Simulation summary

When Cd4HgS5 (Imm2) is calculated with r²SCAN, the conduction-band effective mass is 0.12 m₀.
We ran HSE06+D3(BJ) on YSc2H3I6 (Cm) (remark: doubtful) and found that its conduction-band effective mass is 0.95 m₀.
When Na3Ba3PBi2 (P-62m) is calculated with GGA-PBEsol, the conduction-band effective mass is 0.14 m₀.
We ran r²SCAN on BaMnAs2O8 (C2/m) (remark: not the ground state; doubtful) and found that its conduction-band effective mass is 1.79 m₀.
We ran r2SCAN+rVV10 on an ultrathin sheet of CoFCl (P21/m) (1-layer-thick film) (remark: doubtful) and found that its conduction-band effective mass is 7.05 m₀.
We ran mBJ on GaBP2 (Cmmm) and found that its conduction-band effective mass is 0.28 m₀.
We ran DFT-LDA on an ultrathin sheet of TiP2O6F2 (P-3m1) (3L) and found that its conduction-band effective mass is 0.87 m₀.
We ran DFT-LDA on an ultrathin sheet of Mo3S3SeTe2 (Cm) (2L) (remark: doubtful) and found that its conduction-band effective mass is 0.71 m₀.
When NaMg2AlSeS3 (Cm) is calculated with GGA-PBEsol, the conduction-band effective mass is 0.25 m₀.
We ran r²SCAN on CsCNSe (Pnma) and found that its conduction-band effective mass is 0.89 m₀.
When PdCoNiRhO6 (R3) is calculated with r²SCAN (remark: doubtful: the gap is so narrow that the bands may be inverted), the conduction-band effective mass is 1.76 m₀.
We ran r²SCAN on BiSb7O12 (P1) and found that its conduction-band effective mass is 0.80 m₀.
When an ultrathin sheet of ZrTiS4 (P2/m) (2L) is calculated with HSE06+D3, the conduction-band effective mass is 0.45 m₀.
When Ba3Mg4Zn2Sb6 (P31m) is calculated with GGA-PBEsol (remark: doubtful), the conduction-band effective mass is 0.12 m₀.
We ran r2SCAN+D4 on Cd2Zn2S3Se (R3m) and found that its conduction-band effective mass is 0.16 m₀.
We ran rVV10 on an ultrathin sheet of Zr4S7Se (Cm) (1-layer-thick film) and found that its conduction-band effective mass is 0.50 m₀.
We ran DFT-LDA on Nb2O5 (P21/m) (remark: doubtful) and found that its conduction-band effective mass is 0.97 m₀. In experiments on Nb2O5 (phase not stated), the electron mass is 3 m_e (density-of-states).
When In2Ga2SSe3 (Pm) is calculated with rev-vdW-DF2, the conduction-band effective mass is 0.10 m₀.
We ran DFT-LDA on Ag3TeSe2SF (Cm) and found that its conduction-band effective mass is 0.38 m₀.
We ran TM on MgAg2GeO4 (I-4) (remark: doubtful: the gap is so narrow that the bands may be inverted) and found that its conduction-band effective mass is 0.24 m₀.
When CaZrO3 (R-3) is calculated with GGA-PBEsol, the conduction-band effective mass is 1.82 m₀.
When Cs2Au4AsP (Amm2) is calculated with GGA-PBEsol, the conduction-band effective mass is 0.20 m₀.
When Al4PN3 (Pm-3m) is calculated with GGA-PBEsol, the conduction-band effective mass is 0.26 m₀.
When Cd4ZnS5 (I-4) is calculated with GGA-PBEsol, the conduction-band effective mass is 0.12 m₀.